Relaxed structures from a DFT study of these cases:
- Fe on Ga's site with added H near the interface of Al2O3 on GaN(0001)
- Fe on Ga's site near the interface of Al2O3 on GaN(0001)

They can include metastable forms and reference structures, such as a clean host or a free molecule. Learned potentials proposed many of the starting structures, and made any amorphous part.

A periodic cell (Al52FeGa74H5N75O79, charge +2), relaxed in r2SCAN:
286
Lattice="11.4785 0 0 -0.4415 11.47 0 -0.3313 -0.3754 23.6772" pbc="T T T"
N 7.866 5.505 0.042
N 0.801 10.095 0.043
N 8.746 2.466 0.115
N 2.528 4.016 0.073
N 10.957 4.793 0.135
N 6.549 0.182 0.225
N 0.339 1.695 0.193
N 4.753 6.271 0.168
N 6.972 8.56 0.152
N 3.91 9.371 0.185
N 1.685 7.07 0.254
N 10.049 7.839 0.299
N 9.162 10.897 0.29
Ga 5.17 1.494 0.653
Ga 2.162 2.206 0.686
Ga 7.359 3.747 0.666
Ga 4.316 4.474 0.74
Ga 2.554 10.637 0.73
Ga 8.307 0.741 0.847
Ga 10.479 3.016 0.769
Ga 1.23 5.251 0.797
Ga 9.578 6.012 0.803
Ga 6.56 6.756 0.764
Ga 3.485 7.578 0.806
Ga 0.347 8.365 0.829
Ga 5.678 9.837 0.807
Ga 10.972 11.345 0.792
Ga 8.69 9.092 0.884
N 5.202 1.456 2.65
N 2.112 2.218 2.667
N 10.51 2.98 2.73
N 7.406 3.74 2.675
N 4.31 4.499 2.711
N 6.535 6.795 2.731
N 5.664 9.866 2.749
N 2.555 10.636 2.706
N 10.962 11.384 2.748
N 8.3 0.7 2.783
N 1.231 5.277 2.75
N 9.619 6.027 2.764
N 3.439 7.568 2.75
N 0.36 8.342 2.777
N 8.734 9.1 2.818
Ga 6.515 0.195 3.349
Ga 3.448 0.963 3.304
Ga 0.361 1.706 3.349
Ga 5.649 3.229 3.315
Ga 2.553 3.989 3.349
Ga 4.768 6.28 3.343
Ga 3.889 9.36 3.335
Ga 8.732 2.496 3.363
Ga 10.947 4.758 3.383
Ga 7.843 5.508 3.352
Ga 1.679 7.055 3.383
Ga 10.066 7.812 3.385
Ga 6.961 8.574 3.39
Ga 0.812 10.126 3.373
Ga 9.187 10.893 3.392
N 6.528 0.19 5.309
N 3.445 0.976 5.266
N 0.354 1.687 5.337
N 8.746 2.477 5.33
N 5.653 3.245 5.284
N 2.536 3.999 5.321
N 10.945 4.75 5.35
N 7.853 5.528 5.313
N 4.758 6.299 5.308
N 6.974 8.589 5.341
N 3.895 9.353 5.289
N 0.82 10.123 5.348
N 1.661 7.061 5.36
N 10.079 7.819 5.366
N 9.203 10.883 5.369
Ga 8.292 0.692 5.948
Ga 5.206 1.471 5.921
Ga 7.412 3.749 5.942
Ga 4.317 4.509 5.911
Ga 6.529 6.799 5.939
Ga 3.442 7.58 5.931
Ga 0.359 8.355 5.945
Ga 5.652 9.877 5.937
Ga 2.61 10.661 5.87
Ga -0.062 -0.095 5.956
Ga 2.116 2.214 5.954
Ga 10.51 2.964 5.974
Ga 1.222 5.271 5.981
Ga 9.611 6.023 5.958
Ga 8.738 9.091 5.969
N 2.762 10.724 7.802
N 8.282 0.677 7.911
N 5.203 1.49 7.875
N 2.088 2.206 7.929
N 10.525 2.926 7.948
N 7.419 3.744 7.899
N 4.3 4.52 7.863
N 9.59 6.001 7.919
N 6.521 6.81 7.893
N 3.407 7.593 7.893
N 8.725 9.075 7.929
N 5.651 9.89 7.893
N 1.197 5.294 7.965
N 0.282 8.374 8.003
N -0.524 11.286 8.012
H 1.833 10.464 8.144
Ga 6.497 0.215 8.545
Ga 8.73 2.455 8.545
Ga 5.639 3.26 8.497
Ga 2.561 3.998 8.533
Ga 4.752 6.301 8.484
Ga 6.945 8.604 8.517
Ga 3.91 9.355 8.521
Ga 3.471 1.007 8.562
Ga 0.363 1.669 8.642
Ga 10.894 4.74 8.585
Ga 7.816 5.522 8.56
Ga 1.689 7.069 8.596
Ga 9.965 7.749 8.606
Ga 9.098 10.859 8.593
Fe 0.204 9.902 8.913
N 5.607 3.258 10.426
N 4.753 6.328 10.407
N 6.452 0.258 10.495
N 3.378 0.934 10.512
N 8.72 2.451 10.482
N 2.585 3.976 10.492
N 7.783 5.533 10.523
N 6.956 8.669 10.451
N 3.824 9.375 10.456
N 0.792 10.011 10.481
N 9.165 10.888 10.541
N 0.324 1.634 10.624
N 10.856 4.745 10.559
N 1.679 7.03 10.566
N 10.026 7.736 10.56
Ga 1.208 5.195 11.016
Ga 7.367 3.719 11.053
Ga 4.362 4.563 11.074
Ga 6.481 6.869 11.085
Ga 3.478 7.592 11.101
Ga 8.727 9.106 11.126
Ga 5.618 9.935 11.079
Ga 8.225 0.688 11.195
Ga 5.132 1.537 11.176
Ga 2.112 2.221 11.197
Ga 10.444 2.942 11.157
Ga 2.603 10.644 11.203
Ga 9.49 5.989 11.307
Ga 0.274 8.099 11.318
Ga 11.293 -0.11 11.35
H 8.278 0.591 12.724
O 1.097 5.014 12.839
O 6.562 7.403 12.837
O 4.736 1.943 12.947
O 7.297 3.346 12.864
O 4.777 4.785 12.908
O 3.869 7.529 12.89
O 9.063 8.939 12.932
O 5.283 10.034 12.876
O 1.825 2.431 13.016
O -0.231 10.645 13.014
O 2.522 10.806 13.049
O 10.385 2.993 13.079
O 9.019 6.12 13.149
O 0.215 7.807 13.177
Al 8.114 7.657 13.689
Al 5.596 3.306 13.756
Al 0.511 3.569 13.803
Al 5.276 8.425 13.824
Al 8.707 2.91 13.899
Al 4.047 6.082 13.911
Al 0.853 6.343 13.976
Al 4.115 10.951 13.977
Al 10.54 9.154 14.117
Al 1.126 11.102 14.301
Al 2.88 2.363 14.472
O 8.66 1.329 14.739
O -0.274 5.2 14.842
O 2.453 6.175 14.751
Al 9.349 5.737 14.939
O 6.953 8.644 14.852
O 5.559 0.497 15.014
O 4.132 3.575 14.982
O 4.236 9.458 14.981
O 3.092 0.677 15.137
O 0.417 0.754 15.141
O 5.077 6.886 15.062
O 9.649 7.634 15.099
O 6.669 2.984 15.215
O 8.968 4.027 15.183
O 0.681 9.58 15.202
O 9.434 10.257 15.199
O 1.403 3.096 15.326
Al 10.144 0.512 15.379
Al 7.045 1.185 15.603
O 7.528 5.965 15.641
Al 7.955 9.656 15.944
Al 6.495 7.337 16.136
Al 7.453 4.237 16.287
Al 4.537 0.85 16.517
Al 2.454 6.516 16.492
Al 0.649 1.998 16.628
O 7.274 11.116 16.568
Al 4.329 3.962 16.715
Al -0.133 5.122 16.656
Al 4.081 9.186 16.676
O 10.345 1.504 16.812
O 0.744 6.614 16.797
O 2.616 8.231 16.828
O 9.738 5.841 16.945
Al 0.959 9.021 16.871
Al 9.601 7.622 17.049
O 7.957 8.284 17.076
O 6.169 1.463 17.217
O 3.812 2.36 17.264
O 5.91 4.534 17.349
O 3.204 5.21 17.399
O 5.331 8.073 17.355
O 10.739 8.926 17.425
O 0.078 3.605 17.493
O 3.995 10.776 17.473
O 8.506 3.838 17.764
Al 9.545 2.467 18.026
Al 7.153 0.379 18.094
O 1.526 1.384 18.089
O 1.54 9.834 18.447
Al 9.056 5.369 18.7
O 8.507 1.196 18.76
Al 3.305 2.321 18.964
O 9.684 7.221 18.991
Al 5.071 7.689 19.071
Al 10.28 9.341 19.111
Al 1.545 -0.028 19.18
Al 5.887 4.645 19.186
O 5.916 10.806 19.264
O -0.623 11.047 19.299
Al 0.32 3.494 19.378
O 2.147 3.676 19.361
O 10.713 4.979 19.424
Al 2.922 5.33 19.374
O 4.642 6.018 19.403
O 1.657 6.648 19.424
O 3.744 8.825 19.428
O 8.688 10.138 19.363
Al 4.104 10.663 19.379
O 10.575 2.222 19.479
O 3.394 0.605 19.598
Al 1.937 8.453 19.644
Al 9.877 0.525 19.69
O 4.814 3.271 19.656
O 7.529 5.213 19.699
Al -0.209 6.68 19.823
O 6.502 8.103 19.939
Al 7.122 9.694 19.873
O 0.102 8.511 20.075
O 1.585 -0.285 21.13
O 6.736 2.089 21.344
O 0.533 3.641 21.307
O 3.039 5.156 21.298
O 3.98 10.629 21.33
O 9.337 0.645 21.419
O 3.409 2.295 21.55
Al 5.243 2.945 21.544
O 5.803 4.777 21.529
O 2.035 8.644 21.468
O 8.965 3.866 21.58
Al 7.601 5.138 21.642
O 10.778 6.322 21.559
O 7.248 9.765 21.643
Al 3.163 0.465 21.669
O 8.023 6.925 21.727
O 4.833 7.647 21.742
O 10.033 9.271 21.753
Al 0.477 9.596 21.765
Al 8.35 2.142 21.901
Al 2.236 3.653 21.852
Al 10.607 4.525 21.928
Al 6.635 8.075 21.886
Al 4.478 5.903 21.981
Al 3.662 9.006 22.002
Al 9.628 7.534 22.148
Al 8.771 10.488 22.144
H -0.021 1.298 22.849
H 6.261 -0.221 22.88
H 1.348 6.721 22.91
N 3.096 0.522 23.649
N 5.266 2.876 23.647

A periodic cell (Al52FeGa74H5N75O79, charge +1, net moment 1 μB), relaxed in r2SCAN:
286
Lattice="11.4785 0 0 -0.4415 11.47 0 -0.3313 -0.3754 23.6772" pbc="T T T"
N 7.856 5.51 0.037
N 0.79 10.1 0.036
N 8.732 2.472 0.099
N 2.521 4.019 0.074
N 10.949 4.802 0.118
N 6.956 8.564 0.149
N 6.529 0.182 0.224
N 0.331 1.702 0.184
N 4.743 6.276 0.169
N 3.899 9.375 0.19
N 1.68 7.075 0.253
N 10.042 7.844 0.289
N 9.148 10.901 0.282
Ga 5.152 1.496 0.665
Ga 2.156 2.208 0.685
Ga 10.465 3.026 0.75
Ga 7.348 3.751 0.664
Ga 4.307 4.479 0.745
Ga 2.54 10.639 0.737
Ga 8.288 0.748 0.83
Ga 1.219 5.255 0.793
Ga 9.57 6.017 0.796
Ga 6.55 6.76 0.767
Ga 3.477 7.584 0.817
Ga 0.338 8.37 0.828
Ga 5.663 9.838 0.821
Ga 10.961 11.35 0.785
Ga 8.677 9.091 0.872
N 5.174 1.455 2.661
N 2.112 2.219 2.659
N 10.489 2.997 2.702
N 7.388 3.744 2.67
N 4.303 4.503 2.711
N 1.224 5.28 2.741
N 6.524 6.798 2.73
N 2.533 10.634 2.711
N 10.943 11.394 2.735
N 8.27 0.712 2.759
N 9.606 6.033 2.75
N 3.431 7.575 2.76
N 0.35 8.346 2.77
N 8.714 9.097 2.797
N 5.64 9.867 2.763
Ga 3.423 0.949 3.333
Ga 0.347 1.734 3.314
Ga 5.635 3.227 3.324
Ga 2.546 3.992 3.349
Ga 6.496 0.2 3.356
Ga 8.718 2.501 3.353
Ga 10.935 4.769 3.374
Ga 7.836 5.511 3.352
Ga 4.759 6.283 3.351
Ga 1.668 7.058 3.39
Ga 10.053 7.818 3.38
Ga 6.948 8.577 3.395
Ga 3.862 9.369 3.367
Ga 0.786 10.129 3.386
Ga 9.151 10.897 3.353
N 6.501 0.191 5.311
N 3.409 0.94 5.308
N 0.34 1.748 5.27
N 8.734 2.482 5.316
N 5.638 3.228 5.292
N 2.538 3.995 5.314
N 10.939 4.774 5.332
N 7.85 5.527 5.31
N 4.758 6.296 5.31
N 10.064 7.827 5.343
N 6.961 8.594 5.343
N 3.853 9.367 5.333
N 9.138 10.892 5.301
N 1.657 7.062 5.352
N 0.754 10.14 5.354
Ga 11.326 -0.016 5.842
Ga 8.266 0.699 5.945
Ga 5.174 1.454 5.944
Ga 7.401 3.748 5.943
Ga 4.314 4.505 5.919
Ga 6.53 6.801 5.943
Ga 3.435 7.568 5.95
Ga 5.632 9.878 5.948
Ga 2.095 2.215 5.957
Ga 10.495 2.996 5.961
Ga 1.222 5.268 5.978
Ga 9.608 6.041 5.961
Ga 0.34 8.345 5.974
Ga 8.738 9.104 5.955
Ga 2.526 10.636 5.96
N 11.252 0.1 7.81
N 8.282 0.679 7.904
N 5.158 1.436 7.896
N 2.095 2.187 7.927
N 10.501 2.998 7.928
N 7.413 3.743 7.896
N 4.321 4.502 7.866
N 9.619 6.045 7.916
N 6.557 6.813 7.89
N 3.45 7.554 7.904
N 8.787 9.097 7.911
N 5.659 9.879 7.9
H 0.166 10.986 7.897
N 1.227 5.234 7.955
N 0.396 8.282 7.97
N 2.542 10.58 7.95
Ga 8.733 2.46 8.535
Ga 5.638 3.226 8.501
Ga 2.589 3.964 8.543
Ga 4.795 6.282 8.489
Ga 6.999 8.608 8.512
Ga 3.928 9.327 8.547
Ga 6.51 0.204 8.556
Ga 3.414 0.929 8.601
Ga 0.338 1.767 8.631
Ga 10.904 4.772 8.586
Ga 7.853 5.527 8.556
Ga 1.725 6.989 8.589
Ga 10.067 7.798 8.604
Ga 9.154 10.879 8.571
Fe 1.092 9.775 8.805
N 5.644 3.243 10.424
N 4.804 6.307 10.41
N 7.017 8.659 10.443
N 6.503 0.242 10.502
N 3.41 0.906 10.547
N 8.752 2.444 10.473
N 2.618 3.955 10.503
N 7.832 5.525 10.518
N 3.886 9.355 10.484
N 9.242 10.877 10.505
N 0.358 1.632 10.612
N 10.89 4.739 10.558
N 1.724 7.001 10.571
N 10.094 7.746 10.55
N 0.847 9.971 10.624
Ga 7.403 3.712 11.048
Ga 1.242 5.187 11.02
Ga 4.395 4.545 11.073
Ga 6.532 6.86 11.076
Ga 3.518 7.566 11.098
Ga 8.795 9.104 11.1
Ga 5.668 9.914 11.071
Ga 8.296 0.665 11.175
Ga 5.165 1.516 11.173
Ga 2.139 2.2 11.216
Ga 10.479 2.925 11.152
Ga 9.545 6.008 11.288
Ga 0.359 8.173 11.308
Ga 2.605 10.597 11.251
Ga -0.499 11.272 11.284
H 8.351 0.578 12.705
O 1.115 5.015 12.847
O 6.605 7.39 12.832
O 4.796 1.938 12.938
O 7.324 3.358 12.867
O 4.79 4.777 12.91
O 3.899 7.504 12.894
O 9.097 8.962 12.922
O 5.351 9.996 12.879
O 1.837 2.438 13.045
O 10.398 2.998 13.079
O 9.049 6.129 13.137
O -0.218 10.701 13.067
O 2.581 10.829 13.108
O 0.243 7.833 13.187
Al 5.611 3.306 13.746
Al 8.16 7.674 13.673
Al 0.51 3.581 13.801
Al 5.315 8.379 13.816
Al 8.727 2.905 13.891
Al 4.048 6.06 13.923
Al 0.856 6.358 13.964
Al 4.191 10.891 13.952
Al 10.582 9.202 14.089
Al 1.144 11.148 14.316
Al 2.849 2.401 14.53
O 8.653 1.329 14.743
O -0.281 5.217 14.832
O 2.451 6.188 14.763
Al 9.35 5.735 14.924
O 6.979 8.626 14.852
O 5.538 0.484 15.014
O 4.126 3.601 14.989
O 4.274 9.421 14.979
O 5.102 6.857 15.061
O 9.657 7.63 15.1
O 3.044 0.744 15.22
O 0.414 0.788 15.164
O 6.659 2.983 15.222
O 8.98 4.018 15.186
O 0.71 9.629 15.226
O 9.447 10.253 15.211
Al 10.143 0.511 15.372
O 1.37 3.143 15.358
Al 7.029 1.181 15.596
O 7.541 5.949 15.65
Al 7.965 9.649 15.945
Al 6.513 7.324 16.134
Al 7.462 4.229 16.289
Al 4.503 0.85 16.506
Al 2.436 6.506 16.508
Al 0.629 1.984 16.637
Al -0.145 5.082 16.641
O 7.26 11.104 16.561
Al 4.342 3.972 16.723
Al 4.082 9.17 16.67
O 10.327 1.463 16.835
O 2.599 8.23 16.838
O 0.748 6.536 16.86
Al 0.978 9.093 16.887
O 9.739 5.832 16.957
Al 9.624 7.617 17.027
O 7.974 8.278 17.082
O 6.151 1.452 17.209
O 3.813 2.377 17.276
O 5.921 4.536 17.361
O 3.223 5.219 17.413
O 5.335 8.061 17.352
O 10.765 8.916 17.431
O 0.011 3.572 17.509
O 3.982 10.765 17.462
O 8.503 3.832 17.773
Al 9.553 2.468 18.029
Al 7.145 0.377 18.083
O 1.514 1.398 18.112
O 1.554 9.86 18.468
Al 9.057 5.37 18.698
O 8.493 1.198 18.76
Al 3.294 2.329 18.966
O 9.695 7.231 18.997
Al 5.07 7.686 19.067
Al 10.269 9.32 19.113
Al 1.532 -0.015 19.201
Al 5.888 4.649 19.191
O 5.905 10.805 19.255
O -0.632 11.035 19.304
Al 0.308 3.482 19.387
O 2.132 3.685 19.355
O 10.704 4.972 19.449
Al 2.924 5.33 19.375
O 4.643 6.021 19.418
O 1.666 6.652 19.445
O 3.744 8.823 19.423
O 8.679 10.133 19.356
Al 4.091 10.663 19.365
O 10.562 2.209 19.499
O 3.393 0.613 19.601
Al 1.94 8.456 19.649
Al 9.862 0.513 19.681
O 4.802 3.283 19.664
O 7.528 5.221 19.702
Al -0.2 6.68 19.818
O 6.497 8.103 19.94
Al 7.111 9.696 19.867
O 0.109 8.515 20.078
O 1.577 -0.273 21.134
O 6.723 2.094 21.337
O 0.529 3.634 21.311
O 3.037 5.151 21.301
O 3.975 10.63 21.327
O 9.32 0.642 21.412
Al 5.232 2.951 21.546
O 5.799 4.782 21.532
O 2.034 8.655 21.471
O 3.4 2.297 21.551
O 8.956 3.87 21.575
Al 7.596 5.143 21.644
O 10.781 6.331 21.557
O 7.236 9.768 21.638
Al 3.161 0.468 21.67
O 8.018 6.931 21.727
O 4.824 7.652 21.744
O 10.023 9.275 21.742
Al 0.471 9.601 21.76
Al 8.339 2.145 21.887
Al 2.229 3.655 21.859
Al 10.601 4.532 21.91
Al 6.626 8.079 21.885
Al 4.471 5.907 21.982
Al 3.659 9.012 22.01
Al 9.625 7.538 22.139
Al 8.759 10.489 22.138
H -0.021 1.304 22.839
H 6.226 -0.226 22.88
H 1.347 6.729 22.909
N 3.087 0.521 23.647
N 5.254 2.876 23.648

A periodic cell (Al52FeGa74H5N75O79, charge +2, net moment 2 μB), relaxed in r2SCAN:
286
Lattice="11.4785 0 0 -0.4415 11.47 0 -0.3313 -0.3754 23.6772" pbc="T T T"
N 7.861 5.506 0.041
N 8.735 2.471 0.096
N 2.529 4.019 0.062
N 10.953 4.8 0.113
N 6.961 8.556 0.147
N 0.796 10.097 0.053
N 6.534 0.177 0.216
N 0.336 1.694 0.204
N 4.75 6.271 0.171
N 1.69 7.064 0.241
N 3.91 9.366 0.181
N 10.045 7.835 0.285
N 9.157 10.898 0.301
Ga 5.163 1.495 0.654
Ga 2.173 2.21 0.662
Ga 10.465 3.031 0.735
Ga 7.351 3.75 0.661
Ga 4.314 4.474 0.738
Ga 2.562 10.636 0.712
Ga 8.286 0.752 0.816
Ga 1.226 5.247 0.784
Ga 9.574 6.01 0.793
Ga 6.555 6.753 0.765
Ga 3.484 7.577 0.807
Ga 0.343 8.347 0.802
Ga 5.672 9.833 0.81
Ga 10.967 11.343 0.795
Ga 8.68 9.074 0.86
N 2.136 2.226 2.643
N 5.188 1.455 2.656
N 10.489 3.005 2.695
N 7.399 3.742 2.673
N 4.313 4.5 2.71
N 1.231 5.271 2.74
N 6.532 6.791 2.732
N 0.357 8.317 2.748
N 2.569 10.635 2.688
N 8.266 0.719 2.75
N 9.615 6.03 2.756
N 3.438 7.569 2.755
N 8.719 9.075 2.791
N 5.66 9.864 2.757
N 10.951 11.39 2.801
Ga 3.441 0.955 3.316
Ga 0.375 1.788 3.258
Ga 5.646 3.228 3.321
Ga 2.562 3.997 3.349
Ga 4.768 6.278 3.348
Ga 0.849 10.074 3.303
Ga 9.099 10.873 3.298
Ga 6.497 0.198 3.354
Ga 8.724 2.502 3.355
Ga 10.943 4.772 3.379
Ga 7.844 5.508 3.355
Ga 1.681 7.043 3.388
Ga 10.065 7.808 3.384
Ga 6.952 8.564 3.396
Ga 3.888 9.357 3.351
Ga 11.368 -0.051 5.325
N 6.524 0.188 5.313
N 3.426 0.95 5.288
N 0.363 1.755 5.259
N 8.751 2.473 5.321
N 5.653 3.23 5.292
N 2.544 3.996 5.318
N 10.949 4.758 5.343
N 7.862 5.525 5.316
N 4.766 6.296 5.309
N 6.976 8.592 5.347
N 3.872 9.36 5.314
N 0.801 10.109 5.295
N 9.142 10.876 5.291
N 1.662 7.064 5.355
N 10.084 7.826 5.355
Ga 5.195 1.456 5.935
Ga 7.415 3.745 5.949
Ga 4.325 4.506 5.92
Ga 6.538 6.796 5.947
Ga 3.444 7.567 5.945
Ga 5.643 9.874 5.946
Ga 2.562 10.644 5.918
Ga 8.286 0.699 5.958
Ga 2.12 2.217 5.963
Ga 10.505 2.98 5.979
Ga 1.229 5.271 5.987
Ga 9.621 6.032 5.968
Ga 0.357 8.348 5.992
Ga 8.748 9.087 5.974
H -0.213 11.136 7.274
N 8.331 0.654 7.914
N 5.176 1.434 7.887
N 2.1 2.198 7.929
N 10.542 2.929 7.945
N 7.434 3.733 7.902
N 4.325 4.506 7.866
N 9.637 6.038 7.924
N 6.557 6.811 7.893
N 3.443 7.563 7.897
N 8.781 9.095 7.926
N 5.633 9.882 7.897
N 2.483 10.599 7.877
N 1.222 5.272 7.964
N 0.407 8.404 8.005
N -0.395 11.286 8.265
Ga 5.646 3.231 8.504
Ga 2.589 3.987 8.549
Ga 4.79 6.288 8.494
Ga 6.98 8.607 8.523
Ga 3.889 9.333 8.536
Ga 6.523 0.197 8.556
Ga 3.428 0.946 8.587
Ga 8.75 2.446 8.558
Ga 10.915 4.748 8.596
Ga 7.858 5.528 8.566
Ga 1.715 7.044 8.607
Ga 10.072 7.804 8.621
Ga 9.168 10.847 8.646
Ga 0.389 1.719 8.707
Fe 0.961 10.035 8.778
N 5.631 3.243 10.425
N 4.783 6.314 10.413
N 6.983 8.664 10.448
N 6.484 0.244 10.492
N 3.389 0.907 10.529
N 8.744 2.442 10.489
N 2.605 3.962 10.504
N 7.813 5.527 10.523
N 3.842 9.368 10.466
N 10.877 4.736 10.563
N 1.698 7.018 10.577
N 10.056 7.744 10.557
N 0.745 9.969 10.599
N 9.194 10.881 10.568
N 0.346 1.633 10.668
Ga 1.229 5.196 11.025
Ga 7.391 3.712 11.056
Ga 4.384 4.55 11.078
Ga 6.51 6.863 11.088
Ga 3.496 7.577 11.102
Ga 8.756 9.098 11.134
Ga 5.631 9.922 11.072
Ga 8.255 0.675 11.21
Ga 5.15 1.513 11.166
Ga 2.134 2.208 11.235
Ga 10.467 2.93 11.182
Ga 2.561 10.602 11.229
Ga 9.525 6.002 11.301
Ga 0.31 8.166 11.314
Ga -0.556 11.281 11.355
H 8.268 0.601 12.739
O 1.103 5.021 12.848
O 6.587 7.403 12.84
O 4.79 1.913 12.936
O 7.317 3.355 12.869
O 4.785 4.772 12.913
O 3.892 7.518 12.89
O 9.08 8.953 12.944
O 5.308 10.024 12.873
O 1.842 2.446 13.053
O 10.394 3.002 13.1
O 9.039 6.127 13.145
O -0.247 10.7 13.107
O 2.535 10.817 13.079
O 0.227 7.829 13.185
Al 8.139 7.666 13.694
Al 5.606 3.29 13.75
Al 0.512 3.588 13.817
Al 5.295 8.415 13.822
Al 8.716 2.908 13.912
Al 4.056 6.073 13.914
Al 0.858 6.363 13.97
Al 4.145 10.943 13.96
Al 10.563 9.185 14.12
Al 1.132 11.117 14.336
Al 2.852 2.38 14.532
O 8.67 1.328 14.756
O -0.27 5.216 14.845
O 2.459 6.181 14.754
Al 9.357 5.738 14.934
O 6.964 8.641 14.859
O 5.561 0.488 15.021
O 4.136 3.571 14.988
O 4.25 9.451 14.975
O 5.088 6.877 15.066
O 9.651 7.631 15.109
O 3.085 0.701 15.178
O 0.438 0.766 15.214
O 6.677 2.981 15.216
O 8.979 4.029 15.195
O 0.702 9.588 15.231
O 9.444 10.256 15.234
Al 10.158 0.512 15.397
O 1.383 3.126 15.361
Al 7.047 1.182 15.607
O 7.539 5.964 15.651
Al 7.957 9.658 15.957
Al 6.504 7.334 16.138
Al 7.46 4.238 16.288
Al 4.53 0.849 16.513
Al 2.459 6.515 16.494
O 7.265 11.112 16.581
Al 0.636 2.005 16.658
Al 4.334 3.962 16.719
Al -0.126 5.12 16.655
Al 4.088 9.185 16.668
O 10.332 1.505 16.84
O 0.755 6.604 16.816
O 2.627 8.227 16.846
Al 0.971 9.022 16.887
O 9.748 5.84 16.967
Al 9.607 7.622 17.04
O 7.962 8.284 17.089
O 6.161 1.467 17.218
O 3.805 2.363 17.267
O 5.913 4.536 17.349
O 3.208 5.208 17.406
O 5.337 8.075 17.357
O 10.751 8.914 17.438
O 0.066 3.613 17.518
O 3.995 10.772 17.475
O 8.498 3.842 17.776
Al 9.526 2.468 18.045
Al 7.14 0.382 18.099
O 1.524 1.413 18.135
O 1.548 9.84 18.463
Al 9.056 5.374 18.707
O 8.49 1.196 18.78
Al 3.28 2.318 18.958
O 9.686 7.226 19.01
Al 5.072 7.689 19.068
Al 10.276 9.332 19.114
Al 1.54 -0.027 19.195
Al 5.884 4.646 19.178
O 5.911 10.806 19.27
O -0.625 11.044 19.3
Al 0.313 3.486 19.387
O 2.141 3.685 19.379
Al 2.923 5.333 19.372
O 4.643 6.02 19.407
O 1.656 6.651 19.434
O 3.746 8.821 19.444
O 8.689 10.138 19.375
Al 4.1 10.66 19.374
O 10.559 2.22 19.495
O 10.698 4.971 19.467
O 3.395 0.604 19.607
Al 9.871 0.518 19.69
O 4.804 3.277 19.654
O 7.521 5.219 19.702
Al 1.938 8.454 19.651
Al -0.206 6.682 19.828
O 6.499 8.106 19.944
Al 7.118 9.698 19.875
O 0.104 8.518 20.087
O 1.58 -0.281 21.138
O 6.724 2.083 21.337
O 0.528 3.626 21.314
O 3.036 5.163 21.301
O 3.983 10.628 21.333
O 9.334 0.643 21.425
Al 5.235 2.946 21.53
O 5.798 4.774 21.536
O 2.032 8.647 21.478
O 3.409 2.296 21.551
O 8.954 3.868 21.575
Al 7.593 5.138 21.636
O 10.789 6.333 21.567
O 7.246 9.764 21.649
Al 3.168 0.466 21.657
O 8.019 6.924 21.727
O 4.831 7.643 21.745
Al 2.235 3.656 21.837
O 10.031 9.275 21.762
Al 0.472 9.597 21.761
Al 8.341 2.144 21.881
Al 10.602 4.532 21.898
Al 6.63 8.073 21.88
Al 4.476 5.901 21.982
Al 3.665 9.003 21.995
Al 9.625 7.535 22.133
Al 8.768 10.489 22.146
H 6.227 -0.231 22.871
H -0.024 1.278 22.859
H 1.364 6.711 22.898
N 3.097 0.52 23.639
N 5.262 2.873 23.65
